Simulation summary

According to SevenNet-l3i5 (machine-learned potential), Cd₂BiSbO₆ (space group R3, No. 146) has a bulk modulus of 104 GPa.
According to LDA, the point defect Br_O (site 1 of 5) in triclinic CaGe₂O₅ (1 in 20) has a calculated widest gap near the Fermi level of 2.034 eV and a calculated gap between filled and empty levels of 0.000 eV.
According to TPSS, the neutral point defect Vac_Hf in HfZr (space group P6̄m2, No. 187) (under +3% of biaxial strain in the (0001) plane, 36-atom cell, Hf-rich) (remark: doubtful: it includes the strain energy of another functional's geometry) has a formation energy of 2.5 eV.
According to LDA, Sr₃PtIn₃Sn₂ (space group P6̄2m, No. 189) (remark: doubtful: it includes the strain energy of another functional's geometry) has a formation energy of -0.7 eV per atom.
At the r²SCAN level, the point defect Ga_Cd in MgCdZnS₃ (space group Cm, No. 8) (25% Ga) shows a lattice constant a of 13.23 Å, a lattice constant b of 3.968 Å, a lattice constant c of 5.651 Å, a mean distance from the doped site to its 4 nearest neighbours of 2.481 Å and a change in volume per atom of -0.151 %.
At the r²SCAN level, the neutral point defect Vac_Sc in ZrSc₃N₄ (space group Pm3̄m, No. 221) (32-atom cell) shows a density of states within about 0.4 eV of the Fermi level of 0.079 states/eV per atom.
According to r²SCAN, ScFe₅Ga₇ (space group Imm2, No. 44) has a lattice constant a of 5.024 Å, a lattice constant b of 8.568 Å and a lattice constant c of 8.572 Å.
At the r²SCAN level, KNa₂Au₃P₂ (space group R3̄m, No. 166) shows a hole mass (harmonic mean over directions) of 0.259 m_e, a shear modulus (Hill average) of 12.06 GPa, a Young's modulus (Hill average) of 32.40 GPa, an elastic constant C11 of 45.11 GPa, an elastic constant C12 of 27.04 GPa and an elastic constant C13 of 24.97 GPa.
According to HSE06, Ca4AgPd3Zn2 (space group C2) has a volume of 22 Å³ per atom.
According to PBEsol, Al substituting for Si in KEuSiS4 (space group P21/m) (1 in 4) has a substitution energy of -0.1 eV.
According to PBEsol, Sr₂Zr₃O₈ (space group C2/m, No. 12) has a hole mass (harmonic mean over directions) of 2.186 m_e, a shear modulus (Hill average) of 48.31 GPa, a Young's modulus (Hill average) of 127.0 GPa, a Poisson's ratio (Hill average) of 0.315 and a longitudinal speed of sound in a polycrystal of 6.057 km/s.
At the PBEsol level, Sb substituting for Te (site 3 of 6) in Mg2BeCd3Te6 (space group P3m1) (16.7% Sb) (remark: doubtful) shows a net spin moment of the cell of 0.126 μB and a largest spin moment on one atom of 0.044 μB.
At the HSE06 level, the (100) facet of La₂Au₂Al (space group P4/mbm, No. 127) (11.8 Å film) shows a calculated band gap of 0.0 eV.
According to MACE-MPA-0 (machine-learned potential), a neutral Co-on-Zr antisite in Zr2Co2Au (space group P4/mbm) (30-atom cell, from the pure elements) has a formation energy of 2.2 eV.
At the r²SCAN+D3(BJ)-ATM level, the point defect B_C (next to 2 Hf, 3 Ta and 1 V) in HfTa₄VC₄ (space group P2/m, No. 10) (1 in 16) shows a density of states within about 0.4 eV of the Fermi level of 0.296 states/eV per atom.
At the HSE06 level, the (10-10) surface of Ca2Pd6Sb3 (space group P-62m) (19.7 Å film) (remark: doubtful: it includes the strain energy of another functional's geometry) shows a surface energy of 0.7 J/m².
At the PBEsol level, Ag₂GaAl₄ (space group R3̄m, No. 166) shows a bulk modulus of 91 GPa.
At the mBEEF level, LaCr₂Si₂C (space group P4/mmm, No. 123) shows a calculated band gap of 0.0 eV.
At the r²SCAN level, MoSi2-type Ti₂Pd shows a formation energy of -0.5 eV per atom.
According to LDA (VWN), Ni₃Al₂ZnGa (space group C2/m, No. 12) has a density of states within about 0.4 eV of the Fermi level of 0.486 states/eV per atom.
At the PET-OMAD-S (machine-learned potential) level, the neutral point defect Vac_Ag in Hf₂AgZn₂ (space group P4/mbm, No. 127) (30-atom cell, from the pure elements) shows a formation energy of 2.1 eV.
At the PBEsol level, the (110) facet of Co₄PdAl₅ (space group P4/mmm, No. 123) (6.0 Å film) shows a magnetic moment of 0.2 μB per atom.
At the r²SCAN level, Ca3Hf2TaN6 (space group C2/m) shows a lattice constant a of 14.52 Å, a lattice constant b of 3.237 Å and a lattice constant c of 6.706 Å.
At the HSE06 level, the (110) facet of B2 LaAg (8.0 Å film) (remark: doubtful: it includes the strain energy of another functional's geometry) shows a surface energy of 0.8 J/m².